* the reaction Al(C2H5)F* → AlF* + C2H5* on Al-terminated Ni2Al3(10-11): optB88-vdW//rev-vdW-DF2 (remark: this method puts whole depositions too far uphill) reaction energy (each species adsorbed separately) -0.36 eV
* aqueous cleavage of the Si-O bond of Si-OH at a corner of the cage Si4O6, whose other corners bear H (a cluster model of SiO2) by acid hydrolysis with H3O⁺, 3 additional explicit water molecules, 1 M etchant, associative mechanism: PBE0-D3(BJ)/SMD//B3LYP-D4 (remark: this method missed its lab check; probably too high, as the hydronium must stay beside the bond) Gibbs energy barrier at 25 °C (largest rise from the reactants or any minimum reached first) 70.8 kJ/mol, log10 of the Eyring rate per bond in s⁻¹ (25 °C, 1 mol/L of etchant) 0.4
* gaseous TiCl4(AsH3), name: (arsine)tetrachlorotitanium: CCSD(T)//ωB97X-D3(BJ) (remark: not checked against measurements) vertical ionization energy 10.09 eV, adiabatic ionization energy 9.33 eV
* amorphous HfO$_2$ surface at a coverage of 6.7 F atoms per nm², surface Hf atom (bonded to 3 O and 3 F, and to O of the adsorbate; 2.7 Å below the adsorbate-free surface's top heavy atom) beside intact adsorbed CO2, adsorbate coverage of 0.84 per nm²: PBEsol ΔSCF on r2SCAN+rVV10 geometries (remark: its lab check passed, but had no case like this; one small patch, and a learned potential made the glass; the surface is metastable, as it has a lower form; its calibration, in a metal, may not carry over; a bond of the surface opens; less sure for a transition metal in a compound) core-level Hf 4f7/2 binding energy (from the vacuum level of the adsorbate-free surface, calibrated to one measured line) 22.36 eV